According to DFT (r2SCAN), a Ga atom (bonded to 4 O; 3.85 Å from the defect) at an O vacancy holding two H (charge +2; as one H on metal and a hydroxyl; the missing O was bonded to 2 Ga and 1 Zn; nearest metals Ga at 1.8 Å, Ga at 2.1 Å, Zn at 2.5 Å, Ga at 2.9 Å and Ga at 3.1 Å) in amorphous Ga-Zn mixed oxide with a molar Ga-to-Zn ratio of 5:1 (remark: not checked against measurements; a learned potential made the glass; without the cell's charged background, about 0.2 eV higher per unit of positive charge; with the core hole its sign may differ) has a ΔEB(Ga 1s, initial state) with respect to the pristine-film Ga average of 0.55 eV and an initial-state ΔBE(Ga 1s) vs. the same atom without the defect of 0.02 eV.
According to DFT (r2SCAN), a Ga atom (neighbours O at 1.86, 1.91, 1.91 and 2.00 Å; H at 1.77 Å; nearest metal In at 3.01 Å; 1.77 Å from the defect) at an O vacancy holding two H (charge 0; as two H on metals; the missing O was bonded to 1 In and 2 Ga; nearest metals Ga at 2.0 Å, Ga at 2.1 Å, In at 2.4 Å, In at 2.9 Å and Ga at 3.6 Å) in amorphous In-Ga mixed oxide with a molar In-to-Ga ratio of 2:1 (remark: not checked against measurements; a learned potential made the glass; with the core hole its sign may differ) has a ΔEB(Ga 1s, initial state) with respect to the pristine-film Ga average of 0.22 eV and an initial-state ΔBE(Ga 1s) vs. the same atom without the defect of 0.23 eV.
According to DFT (r2SCAN), a Ga atom (bonded to 5 O; 4.00 Å from the defect) at interstitial H (charge -1; as H on metal; nearest metals Ga at 1.6 Å, Ga at 2.1 Å, In at 2.9 Å, Ga at 3.0 Å and Ga at 3.0 Å) in amorphous In-Ga oxide (In:Ga = 1:5) (remark: not checked against measurements; a learned potential made the glass; usually not the lowest form at this charge; without the cell's charged background, about 0.2 eV higher per unit of positive charge; with the core hole its sign may differ) has a ΔEB(Ga 1s, initial state) with respect to the pristine-film Ga average of -0.02 eV and an initial-state ΔBE(Ga 1s) vs. the same atom without the defect of -0.10 eV.